Calculated properties

Within DFT-r2SCAN, CaAlGa3O7 (space group P1, No. 1) (+2% uniaxial strain along [010]) is found to have a volume of 13.3 Å³ per atom.

Within DFT-PBEsol, In2Al4P5Bi (space group P3m1, No. 156) is found to have a volume of 23.7 Å³ per atom.

OsRuFe2P8 (space group C2/m, No. 12) was studied in DFT-PBEsol, where its formation energy equals -0.65 eV per atom.

Ti2Co3Al (space group Cmmm) was studied in DFT-PBEsol, where its longitudinal speed of sound in a polycrystal equals 6.674 km/s, its transverse speed of sound in a polycrystal equals 3.597 km/s and its elastic Debye temperature equals 517.9 K.

TaNiSi (space group F-43m, No. 216) (-2% biaxial strain in the (001) plane) was studied in DFT-HSE06, where its calculated band gap equals 0.00 eV.

FeIr3 (space group R-3m) was studied in PBEsol+SOC, where its net magnetic moment equals 0.74 μB per atom.

Within DFT-PBEsol, MgCdSTe (space group Pmm2, No. 25) (-4.5% biaxial strain in the (001) plane) is found to have a volume of 27.5 Å³ per atom.

Within PET-MAD-S 1.6 (machine-learned potential), Rb3BAs2 (space group C2/c) (at 3 GPa) is found to have a lowest optical phonon at the zone centre (negative if imaginary) of 47.80 cm⁻¹.